Calculated properties

Q: What does DD-PBE0 on HSE06 geometries give for Rh on Al's site in α-Al2O3 (space group R-3c) (charge -1, spin 1/2, about C1 symmetry, nucleus: O with 3 Al at 1.82 to 1.99 Å and 1 Rh at 2.07 Å, 2.07 Å from the atom with the most spin)?
A: The ¹⁷O Fermi contact term is -14.3 MHz, the uniaxial hyperfine constant b of the oxygen-17 nucleus (A∥ = a + 2b) is -2.48 MHz, the ¹⁷O C_Q is 2.73 MHz and the Voronoi spin population of the atom is 0.009 electrons.

Task: estimate the r2SCAN+rVV10 result for the reaction Si-H* + WCl5 → Si-WCl4* + HCl (ligand exchange on a hydrogen-ended surface) on 2×1-reconstructed Si(100) surface with each dimer atom capped by a single hydrogen atom (1.18 nm² supercell) (remark: its k-points omit Γ, so the gap may be too wide).
Answer: position of the reacted slab's lowest empty electronic state relative to E_vac after release of any product gas -4.86 eV

Task: estimate the ωB97M-V/SMD//B3LYP-D4 result for the aqueous cleavage of the Si-Si bond of Si(OH)F-Si on an edge of a ten-atom cage cut from silicon and capped with H, as on a (100) face (a cluster model of silicon) by water (helped by H3PO4) (3 further explicit waters, etchant at 1 mol/L, associative path) (remark: this method missed its lab check).
Answer: electronic energy of the product complex relative to the isolated reactants -124.3 kJ/mol

Task: estimate the RPBE on rescaled rev-vdW-DF2 geometries result for inward F diffusion at Mo(100) (1.3 F/nm², most stable site at depth ≤ 2.15 Å → most stable site at 2.15–4.3 Å depth) (remark: not checked against measurements).
Answer: overall electronic energy barrier (w/o ZPVE) 0.75 eV

Task: estimate the r2SCAN with HSE06 band edges result for copper replacing dysprosium in Dy2O3 (space group Ia-3, no. 206) (Wyckoff 8a site with 6 O neighbours, mean distance 2.28 Å, under the most favourable growth conditions, Δμ_Cu = -0.51 eV and Δμ_Dy = -7.83 eV relative to the elemental phases) (remark: the guest's 4f shell is frozen; not checked against measurements).
Answer: formation energy at the VBM for charge state +2 0.78 eV, formation energy at the VBM for charge state +1 1.32 eV, formation energy at the VBM for charge state 0 2.23 eV, formation energy at the VBM for charge state -1 4.41 eV, formation energy at the VBM for charge state -2 7.68 eV and formation energy at the VBM for charge state -3 13.56 eV

Q: What does r2SCAN+rVV10//rev-vdW-DF2 give for the reaction AlH(Cp)* → AlH* + (Cp)* on Al-terminated NiAl(100) (remark: the same calculation in rev-vdW-DF2 missed its lab check; an adsorbate's ring lies on the surface, and has nearly left its metal; the barrier may be far too high, as the path may not begin at the reactant's lowest pose; no saddle, as the path falls straight to the products)?
A: The energy of the highest point on the proposed path relative to the adsorbed reactant is 0.57 eV.

Task: estimate the G0W0@ωB97X-D3(BJ)//ωB97X-D3(BJ) result for gaseous Hhfac (name: hexafluoroacetylacetone (enol)).
Answer: electron binding energy of occupied level 1, numbered downward from the highest with degenerate levels taken together 10.7 eV, electron binding energy of occupied level 2, numbered downward from the highest with degenerate levels taken together 11.6 eV, electron binding energy of occupied level 3, numbered downward from the highest with degenerate levels taken together 14.6 eV, electron binding energy of occupied level 4, numbered downward from the highest with degenerate levels taken together 15.4 eV, electron binding energy of occupied level 5, numbered downward from the highest with degenerate levels taken together 15.5 eV and electron binding energy of occupied level 6, numbered downward from the highest with degenerate levels taken together 15.8 eV

Task: estimate the r2SCAN result for hexagonal SiC (4H, P6₃mc) with 3.0×10²¹ Cd atoms/cm³ occupying 6.25% of the Si positions (periodically repeated neutral dopants, h site coordinated by 4 C, r2SCAN lattice constants of the pristine host, site symmetry 3m, no SOC) (remark: not checked against measurements; another form is close in energy, and other methods may prefer it; the valence band edge is ill-defined).
Answer: computed Ē_IB,maj − E_VBM of the lowest in-gap impurity band 0.24 eV, computed onset of the lowest majority-spin impurity band in the gap relative to E_VBM -0.03 eV, computed upper edge of the lowest majority-spin in-gap impurity band above the VBM 0.89 eV, filling of the lowest majority-spin dopant-induced band inside the gap 82 %, fraction on Cd of the lowest majority-spin impurity band in the gap 20 % and Cd-neighbor share of the lowest majority-spin in-gap impurity band 45 %

Q: What does rev-vdW-DF2 give for an ordered monolayer of the silanetriol C6H8O3Si (O-H* + R-Si(OH)3 → O-Si(OH)2R* + H2O, R = phenyl) on hydroxylated m-ZrO₂ (-111) facet with 4.5 bridging OH groups per nm² (2.25 molecules per square nanometre, with 1 in the computational cell) (remark: this kind of calculation missed its lab check; the silanes aren't cross-linked; protons moved, so the layer isn't quite the equation's product; includes a rearrangement of the surface)?
A: The monolayer thickness d between the uppermost atoms of the uncoated substrate and of the molecules, neglecting H is 4.1 Å.

Task: estimate the r2SCAN result for antipolar orthorhombic (Pbca) HfO2 with Al on 9.38% of the cation sites and P on 9.38% of the cation sites (stress-free, one quasi-random Hf26Al3P3O64 cell) (remark: not checked against measurements).
Answer: ΔE relative to the monoclinic phase 185.4 meV per formula unit

Task: estimate the DD-PBE0 result for H_i in a-In-La-O (In:La = 5:1) (remark: a learned potential made the glass; leaves out levels buried in the valence band).
Answer: standard deviation across sites of the occupied Kohn–Sham hydrogen level, in the -1 charge state 0.29 eV

Q: What does r2SCAN give for the O atom (of those within 4 Å) whose 1s level changes most at interstitial H (charge -1) in amorphous Ga-Zn mixed oxide with a molar Ga-to-Zn ratio of 2:1 (remark: such values missed their lab check; a learned potential made the glass; some sites include a lasting rearrangement of the glass; most sites probably have a lower form)?
A: The size of the quadrupole coupling C_Q of ¹⁷O, mean over the 7 sites where it's bonded to 3 Ga is 5.28 MHz and the unsigned ¹⁷O QCC (C_Q), avg. of the 4 O(1 Ga, 2 Zn) sites is 4.55 MHz.

Q: What does rev-vdW-DF2 give for the reaction SiCl* → Cl* + Si* on Ni-terminated δ-Ni2Si(100) (axes b < a < c) precovered with 15.3 Si per nm² (surface cell area 1.05 nm²) (remark: this method missed its lab check on clean surfaces' barriers; the barrier may be too high, as the path starts above the reactants' lowest state; the clean surface's value is doubtful)?
A: The ΔE_TS relative to the clean surface (gas-phase reference for both) is 1.15 eV.

Task: estimate the TASK result for N_O near the a-Al₂O₃/a-In₃GaZn₂O₈ interface (d = 0.1 Å from interface 1 into a-In₃GaZn₂O₈, first shell 1 Al / 1 Ga / 1 In) (remark: one site in one model; a metastable level in HSE06; the glass itself may hold the carrier; not converged with the cell's size; the same calculation in HSE06 missed its lab check).
Answer: trap energy E_T − E_V for the +1/0 transition, with respect to the a-In₃GaZn₂O₈ valence band 0.40 eV

Q: What does PW6B95-D3(BJ)//ωB97X-D3(BJ) give for the gas-phase insertion pathway from SiCl(CH₃)₃ + SiHCl to CH₃SiHClSiCl(CH₃)CH₃ (remark: the same calculation in ωB97M-V missed its lab check on activation energies)?
A: The enthalpy of activation at 298 K (singlet pathway, from separated reactants) is 50.6 kJ/mol.

Q: What does a mean-field microkinetic model on RPBE//rev-vdW-DF2 (worse than guessing on published processes) give for thermal ALD of W on W(110) from WCl6, then O2, then H2 (doses: 10 Pa for 2 s then 100 Pa for 10 s then 100 Pa for 10 s, with 5 s purges) (remark: this model missed its lab check; saturation is unsure, as dense layers rebuild the surface; no growth of W, with solid W17O47 favoured; that may be false, as this functional puts deposition too far uphill)?
A: The net growth per cycle (GPC) of W at 200 °C is 0.00 atoms/nm², the net growth per cycle (GPC) of W at 300 °C is 0.00 atoms/nm² and the net growth per cycle (GPC) of W at 400 °C is 0.00 atoms/nm².